Task: estimate the r²SCAN+rVV10 on rescaled rev-vdW-DF2 geometries result for the Ti5Si3(0001) slab with one Ru atom substituted at the Ti site 1.1 Å below its Si/Ti-terminated surface (remark: the same calculation in rev-vdW-DF2 missed its lab check on pure metals; the slab may have a lower magnetic state).
Answer: formation energy of substitutional Ru on the Ti site (referenced to the elemental solids) -0.17 eV and segregation energy relative to the equivalent site 3.8 Å below the surface (negative if this site is favored) -0.01 eV

Q: What does HSE06 ΔSCF on r²SCAN+rVV10 geometries give for a C atom (in C6H10; bonded to 3 H and C; one of 2 alike) of reacted 3-hexyne (turned into C6H10Cl (with Cl from the slab, on Si)) on dimerized Si(100) (2×1) with a monolayer of Cl, one on each dimer atom (coverage 0.85 per nm²) (remark: other products may be lower)?
A: The carbon 1s ionisation energy referred to the adsorbate-free surface's vacuum level after calibration against a single measured line is 289.90 eV.

Q: What does HSE06 + Boltzmann transport with a constant mean free path give for Zr2InN MAX phase (r2SCAN structure) (remark: the same calculation in r2SCAN missed its lab check)?
A: The 1/(e·abs(mean R_H)) at 295 K is 1.65 ×10²² cm⁻³ and the carrier Hall mobility normalised to a mean free path of 1 nm at 295 K is 2.07 cm²/Vs.

Q: What does PBEsol on HSE06 geometries give for a pair made of an O monovacancy and Ge incorporated on the Si sublattice in alpha-quartz SiO2 (P3_221) (charge -1, spin 1/2, about C1 symmetry) (remark: a lower, rearranged state exists)?
A: The integrated spin density summed over all Ge sites is 0.32 electrons, the integrated spin density summed over all O sites is 0.32 electrons and the integrated spin density summed over all Si sites is 0.35 electrons.

Q: What does harmonic transition-state theory on rev-vdW-DF2 give for *CH2N → *CH2 + *N over Mo(321) (remark: this method missed its lab check on barriers)?
A: The lg(k_fwd/s⁻¹) at 200 °C is 6.9, the lg(k_fwd/s⁻¹) at 300 °C is 8.0, the lg(k_fwd/s⁻¹) at 400 °C is 8.8 and the common logarithm of the rate constant of the back reaction in s⁻¹ per site, at 300 °C and unit coverages is 5.1.

Q: What does HSE06 on r²SCAN geometries give for an O atom (bonded to 1 In, 1 Ga and 1 Zn; 3.34 Å from the defect) at interstitial H (charge -1; as a hydroxyl; nearest metals Ga at 2.3 Å, In at 2.4 Å, Zn at 2.7 Å, In at 2.7 Å and Zn at 2.8 Å) in amorphous In-Ga-Zn oxide (In:Ga:Zn = 2:1:2) (remark: such values missed their lab check; a learned potential made the glass; it may ionize in a larger cell; metals trap two of the electrons, and in HSE06 such forms are almost never as stable as charge +1)?
A: The ¹⁷O quadrupole coupling C_Q (eQV_zz/h) is -5.85 MHz.

Task: estimate the r²SCAN on HSE06 geometries result for As incorporated on the N sublattice in β-Si3N4 (charge -3, spin 1/2, on the N site with 3 Si at a mean 1.74 Å, about C1 symmetry, nucleus: Si with 3 N at 1.86 to 1.88 Å, 2.67 Å from the atom with the most spin) (remark: this charge is never the stable one; the isotropic part lacks core polarization).
Answer: isotropic HFCC of ²⁹Si 13.6 MHz and anisotropic ²⁹Si hyperfine constant b (A∥ = a + 2b) -13.6 MHz

Q: What does HSE06 on r²SCAN geometries give for a Zn atom (bonded to 4 O; 3.55 Å from the defect) at an O vacancy (charge +2; the missing O was bonded to 1 In, 1 Ga and 1 Zn; nearest metals Zn at 2.2 Å, Ga at 2.5 Å, In at 2.7 Å, Ga at 3.2 Å and In at 3.4 Å) in amorphous InGaZnO4 (cooled at 3 K/ps) (remark: such values missed their lab check; a learned potential made the glass)?
A: The zinc-67 quadrupolar coupling C_Q is 41.8 MHz.

Task: estimate the ωB97M-V/C-PCM//B3LYP-D4 result for hydrolysis of the Ga–As bond in the GaAs cluster model Ga(OH)2(H2O)-AsH2 by H2O in aqueous solution (3 further explicit waters, in pure water, hydrolysis) (remark: this method missed its lab check; rough, as its top isn't a saddle; the metal has fewer neighbors than in many solids, so may react far more easily than its film; the metal may hold too few waters; ωB97M-V's barriers on metals are below measured ones).
Answer: activation free energy at 25 °C (largest rise from the reactants or any earlier minimum) 103.4 kJ/mol and log10(k_Eyring/s⁻¹) per bond at 25 °C in pure water -5.3

Task: estimate the DFT-LDA result for wurtzite GaN with Li on 8.33% of the cation sites and P on 8.33% of the cation sites (stress-free, one quasi-random Ga40Li4P4N48 cell, single domain) (remark: the same calculation in r2SCAN+rVV10 missed its lab check; functionals disagree widely).
Answer: piezoelectric modulus d33 2.5 pm/V and effective piezoelectric coefficient d33,f of a clamped film along c 1.62 pm/V

Q: What does HSE06-D3(BJ)//r²SCAN+rVV10 give for the reaction Hf* + SiCl4(g) → [1 Si in Hf's place]* + HfCl4(g) at a top Hf atom (originally bonded to 5 O) on uncovered amorphous HfO2 surface (1.19 nm² cell) (remark: not checked against measurements; one patch of a glass that a learned potential made)?
A: The ΔE of the conversion reaction is -0.20 eV.

Task: estimate the scalar-relativistic r²SCAN result for a single gas-phase pair of neutral Mg and K atoms (lowest electronic state found, the interaction energy over the bare nuclei's repulsion) (remark: not checked against measurements).
Answer: Coulomb screening function at an internuclear distance of 0.9 Å 0.0277, Coulomb screening function at an internuclear distance of 1 Å 0.0222, Coulomb screening function at an internuclear distance of 1.1 Å 0.0173, Coulomb screening function at an internuclear distance of 1.2 Å 0.0132, Coulomb screening function at an internuclear distance of 1.3 Å 0.0100 and Coulomb screening function at an internuclear distance of 1.4 Å 0.00765

Task: estimate the r²SCAN+rVV10 with its own Born charges and ε∞ result for Ruddlesden-Popper Sr3Ti2O7 with 2 Ba for Sr in 2 formula units (lowest arrangement found, stress-free, space group I4/mmm, the ideal Ruddlesden-Popper cell's axes a ≤ b, single domain at 0 K and fixed strain) (remark: this method missed its lab check; functionals disagree over twofold along one direction).
Answer: static dielectric constant along a 303, ε_b(0) 303 and zero-frequency relative permittivity for E ∥ c 30.1

Q: What does hybrid DFT (HSE06) give for B-Lu co-doped wurtzite AlN with 4.17% B and 4.17% Lu on the cation sites (stress-free, one quasi-random Al44B2Lu2N48 cell) (remark: not checked against measurements)?
A: The a is 3.108 angstrom and the unit-cell edge c is 4.964 angstrom.

Q: What does harmonic transition-state theory on rev-vdW-DF2 give for NiSi(111), Ni/Si-terminated: cyclo[CH(SiCl)CHCHCHCH]* → cyclo[CH(Si)CHCHCHCH]* + Cl* (remark: this method missed its lab check on barriers)?
A: The lg(k_fwd/s⁻¹) at 200 °C is 8.4, the lg(k_fwd/s⁻¹) at 300 °C is 9.3, the lg(k_fwd/s⁻¹) at 400 °C is 9.8 and the common logarithm of the rate constant of the back reaction in s⁻¹ per site, at 300 °C and unit coverages is 3.6.

Task: estimate the rev-vdW-DF2//r²SCAN+rVV10 result for the etch step (*Ge)2(*SiH)GeH + HF(g) → (*Ge)(*SiH)GeHF + *GeH (HF breaking the Ge-Ge back bond) on Si0.5Ge0.5(100)-(2×1) with its dimer atoms each bearing one H (1.22 nm² cell) (remark: not checked against measurements; one random arrangement of the alloy).
Answer: ΔE_ads before reaction (negative if bound) -0.18 eV and energy of the product relative to the separated reactants 0.34 eV

Task: estimate the ωB97X-D3(BJ) result for gaseous SiH3(NEt2)⁺ (doublet, cation of: (diethylamino)silane).
Answer: center–ligand internuclear distance R(Si–H) 1.477 angstrom, Si–N distance 1.828 angstrom, smallest hydrogen–silicon–hydrogen angle 113 deg, largest ∠H–Si–H 115 deg, smallest hydrogen–silicon–nitrogen angle 104 deg and largest angle subtended at Si by H and N 105 deg

Q: What does optB88-vdW//rev-vdW-DF2 give for the reaction Mo(N(CH3)2)4(NH)* → Mo(HN(CH3)2)(N(CH3)2)3N* on Mo/N-terminated β-Mo2N(001) (remark: this method puts whole depositions too far uphill)?
A: The energy of reaction with all species adsorbed separately is 0.48 eV.

Q: What does harmonic transition-state theory on r²SCAN+rVV10//rev-vdW-DF2 give for the reaction Ru(cymene)(chd)* → Ru(cyclo[CH2CHCHCHCHCH])(cymene)* + H* on Ru(0001) precovered with 5.0 H per nm² (1.59 nm² cell, chd: 1,3-cyclohexadiene, cymene: p-cymene) (remark: the same calculation in rev-vdW-DF2 missed its lab check on clean surfaces' barriers; the search may have missed a lower arrangement of the layer; may be too fast, as any rise to the separated fragments isn't counted)?
A: The lg(k_fwd/s⁻¹) at 200 °C is 4.4, the lg(k_fwd/s⁻¹) at 300 °C is 6.0 and the lg(k_fwd/s⁻¹) at 400 °C is 7.1.

Task: estimate the HSE06 + Boltzmann transport with a constant mean free path result for LaPd2Ga3 (P6/mmm) (r2SCAN structure) (remark: not checked against measurements).
Answer: three-axis average of the transverse orbital MR at a field-mean free path product of 100 T nm 3.2 %, three-axis average of the transverse orbital MR at a field-mean free path product of 1000 T nm 58 %, longitudinal orbital magnetoresistance Δρ/ρ at Bℓ = 100 T nm, averaged over three axes 1.2 % and longitudinal orbital magnetoresistance Δρ/ρ at Bℓ = 1000 T nm, averaged over three axes 16 %

Task: estimate the ωB97M-V//ωB97X-D3(BJ) result for the gas-phase dissociative ionization e⁻ + WCp(CO)2(NO) → WCp(CO)(NO) + CO⁺ + 2 e⁻ (remark: not checked against measurements; a ground state's spin is unsure).
Answer: 0 K thermochemical limit for the reaction 16.72 eV

Q: What does CCSD(T)//ωB97X-D3(BJ) give for the gas-phase dissociative ionization e⁻ + VBr4 → VBr3 + Br⁺ + 2 e⁻ (remark: not checked against measurements; some of this molecule's thresholds have a large triples correction)?
A: The 0 K thermochemical limit for the reaction is 14.32 eV.

Task: estimate the r²SCAN ΔSCF on r²SCAN+rVV10 geometries result for an N atom (in H3N2; bonded to H and N, and to 2 Ir of the surface) of the adsorbed product of the step N2H4 → NHNH2* + H* (N2H4 dissociates at a bond to H) on adsorbate-free Ir (111) facet (coverage 0.98 per nm²) (remark: the product may have lower forms).
Answer: nitrogen 1s electron binding energy below the Fermi level after calibration against a single experimental peak 399.65 eV

Q: What does DFT (r2SCAN) give for an O atom (bonded to 2 In and 2 Zn; 2.82 Å from the defect) at an O vacancy holding one H (charge +1; as H on metal; the missing O was bonded to 1 In, 1 Ga and 2 Zn; nearest metals Ga at 1.8 Å, Zn at 2.0 Å, In at 2.1 Å, Zn at 2.7 Å and Zn at 3.0 Å) in amorphous oxide with a metal composition of In:Ga:Zn = 5:1:6 (remark: not checked against measurements; a learned potential made the glass; without the cell's charged background, about 0.2 eV higher per unit of positive charge; with the core hole its sign may differ)?
A: The initial-state O 1s core-level shift (CLS) from the mean O binding energy in the defect-free film is -0.14 eV and the change in the atom's initial-state O 1s binding energy on introducing the defect is 0.20 eV.

Task: estimate the r²SCAN+rVV10 result for atomic F adsorbed on Ge(111), with one H on each top Ge atom (coverage 0.80 per nm²) (remark: a self-trapped state could be lower; the gap nearly closes, so it's sensitive to the cell and method; at best metastable, as a reacted form is lower in r2SCAN+rVV10).
Answer: net Bader charge of the adsorbate -0.77 e, vacuum level shift ΔE_vac due to adsorption 0.44 eV and magnitude of the net Hirshfeld spin moment on the adsorbate 0.02 Bohr magnetons

Q: What does scalar-relativistic ωB97M-V give for a single gas-phase pair of neutral Pd and Hg atoms (lowest electronic state found, head-on collision, by centre-of-mass energy) (remark: not checked against measurements)?
A: The closest-approach distance at 1 eV is 2.140 angstrom, the closest-approach distance at 3 eV is 1.998 angstrom, the closest-approach distance at 10 eV is 1.780 angstrom, the closest-approach distance at 30 eV is 1.543 angstrom, the closest-approach distance at 100 eV is 1.258 angstrom and the closest-approach distance at 300 eV is 0.998 angstrom.

Q: What does harmonic transition-state theory on rev-vdW-DF2 give for *Ti(NH)Cl3 → *Ti(NH)Cl2 + *Cl on the N/Ti-terminated TiN(100) facet (remark: this method missed its lab check on barriers)?
A: The lg(k_fwd/s⁻¹) at 200 °C is 4.0, the lg(k_fwd/s⁻¹) at 300 °C is 5.6, the lg(k_fwd/s⁻¹) at 400 °C is 6.7 and the common logarithm of the rate constant of the back reaction in s⁻¹ per site, at 300 °C and unit coverages is 9.7.

Task: estimate the DFT (r2SCAN) result for Al2O3 (R-3c) (corundum-type structure, in hydrostatic tension) (remark: past the first instability in r2SCAN).
Answer: smallest aluminum–oxygen separation at maximum stress between atoms that were neighbours at zero strain 2.11 angstrom and d_max(Al–O) at peak stress over pairs that are neighbors at zero strain 2.14 angstrom

Q: What does optB88-vdW//rev-vdW-DF2 give for *CH3CHCHC → *CH2CHCHC + *H on the Al/Sc-terminated Al3Sc(111) facet (remark: not checked against measurements)?
A: The energy of reaction with all species adsorbed separately is -0.13 eV.

Task: estimate the rev-vdW-DF2 on r²SCAN+rVV10 geometries result for the reaction Si-CH3 + H2 → Si-H + CH4 of one molecule with one Si-CH3 bond in organosilicate glass (SiCOH) with CH3/Si = 2/3 (Si27C18O45H54 model) (at one 1.83 Å bond picked as typical, with the attacked Si bonded to 3 O and 1 C, and the leaving C to 3 H and 1 Si at angles of 109°, 110° and 113° to the bond) (remark: not checked against measurements; the glass is a bond-switching model).
Answer: pre-reactive complex energy relative to the separated reactants (free molecule and empty glass) -0.12 eV

Task: estimate the LAK on r²SCAN geometries result for a Ga atom (bonded to 5 O; 2.33 Å from the defect) at an O vacancy holding one H (charge +1; as H on metal; the missing O was bonded to 3 Ga; nearest metals Ga at 1.9 Å, Ga at 2.2 Å, Ga at 2.3 Å, Ga at 3.3 Å and Ga at 3.7 Å) in non-crystalline Ga2O3 (remark: such values missed their lab check; a learned potential made the glass; the sign means little, as η is near 1).
Answer: ⁷¹Ga quadrupolar coupling constant C_Q 26.3 MHz

Task: estimate the a collision-limit estimate on PBE0-D3(BJ) result for the gas-phase reaction Si(nPr)F3 → SiF3 + nPr (remark: not checked against measurements).
Answer: log10 of an upper bound on the high-pressure rate constant in s⁻¹ at 200 °C -23.7, log10 of an upper bound on the high-pressure rate constant in s⁻¹ at 300 °C -16.0 and log10 of an upper bound on the high-pressure rate constant in s⁻¹ at 400 °C -10.7